DFT results

Formula, Symmetry, Theory, Total magnetic moment per atom [μB per atom]
Cd5CuO6, P31m, GGA-PBEsol, 0.08